Computed values

1. deposition of iridium on Ir(100) by thermal ALD cycles of Ir(CF3COCHCOCF3)(CO)2/H2, doses: 10 Pa for 2 s then 100 Pa for 10 s, with 5 s purges, hfac: hexafluoroacetylacetonate: a mean-field microkinetic model on RPBE//rev-vdW-DF2 (worse than guessing on published processes) (remark: this model missed its lab check; the model has no sink for the precursor's carbon, so any that stays limits growth; no growth of Ir; that may be false, as this functional puts deposition too far uphill) net Ir GPC at 100 °C 0.00 atoms/nm², net Ir GPC at 200 °C 0.015 atoms/nm²